Simulation summary

[r²SCAN] Ba3YZn4 (space group P4/mmm): plasma frequency = 3.77 eV, rms Fermi velocity = 5.23 ×10⁵ m/s, resistivity times mean free path = 18.7 ×10⁻¹⁶ Ω m², lowest plasma frequency = 1.89 eV, highest plasma frequency = 4.43 eV, resistivity times mean free path along best axis = 13.8 ×10⁻¹⁶ Ω m²
[r2SCAN+rVV10] orthorhombic La2SeS (space group Pmmn): plasma frequency = 4.86 eV, rms Fermi velocity = 6.34 ×10⁵ m/s, resistivity times mean free path = 14.1 ×10⁻¹⁶ Ω m², lowest plasma frequency = 4.28 eV, highest plasma frequency = 5.36 eV, resistivity times mean free path along best axis = 12.1 ×10⁻¹⁶ Ω m²